Q: What does PBEsol on rescaled r2SCAN geometries give for He trapped at a vacancy of Ni in orthorhombic NiSi (nickel monosilicide) [Pnma] (He next to 6 Si and 4 Ni) (remark: not checked against measurements)?
A: The interstitial He–vacancy binding energy without zero-point correction (positive = attractive) is 1.63 eV and the trapping energy of interstitial helium at the vacancy (positive if trapping is favourable, including r2SCAN zero-point energy) is 1.65 eV.